formula, space group, theory, "volume by a learned potential, on a structure that it relaxed and DFT didn't [Å³ per atom]", "formation energy by a learned potential, on a structure that it relaxed and DFT didn't [eV per atom]", "energy above rivals by a learned potential, on a structure that it relaxed and DFT didn't [meV per atom]"
Ba3Fe6As8, Cm, "a learned potential, on a structure that the potential relaxed and DFT didn't", 22.74, -0.461, 131
RbLi4AlO4, C2/m, "a learned potential, on a structure that the potential relaxed and DFT didn't", 11.02, -2.341, 82
Li8MgCN2, P63mc, "a learned potential, on a structure that the potential relaxed and DFT didn't", 9.42, -0.212, 154
KLi6AsS2, R-3m, "a learned potential, on a structure that the potential relaxed and DFT didn't", 16.36, -1.183, 48
Li3RhO3, P1, "a learned potential, on a structure that the potential relaxed and DFT didn't", 8.66, -1.704, 25
Rb2Sr2Ir2O9, P63/mmc, "a learned potential, on a structure that the potential relaxed and DFT didn't", 15.65, -1.650, -5
V3In2Se2, R-3m, "a learned potential, on a structure that the potential relaxed and DFT didn't", 19.00, -0.331, 165
Cr7O10, P-1, "a learned potential, on a structure that the potential relaxed and DFT didn't", 9.83, -2.171, 101
Tm2Zr2O5Te2, I4/mmm, "a learned potential, on a structure that the potential relaxed and DFT didn't", 19.26, -3.089, 91
Cu3Se2S6, R-3, "a learned potential, on a structure that the potential relaxed and DFT didn't", 17.81, -0.018, 122
KMn2CuH6, R32, "a learned potential, on a structure that the potential relaxed and DFT didn't", 10.59, 0.114, 185
BeGeB2O6, P1, "a learned potential, on a structure that the potential relaxed and DFT didn't", 8.11, -2.468, 115
LiGeSi, P63mc, "a learned potential, on a structure that the potential relaxed and DFT didn't", 15.98, -0.020, 171
Ti4Ga3, P6/mmm, "a learned potential, on a structure that the potential relaxed and DFT didn't", 15.76, -0.422, 36
Sm4Mg13Rh4Cd3, Cmmm, "a learned potential, on a structure that the potential relaxed and DFT didn't", 21.45, -0.318, 39
Sr3Sm2Zr4F28, P1, "a learned potential, on a structure that the potential relaxed and DFT didn't", 13.53, -4.113, 52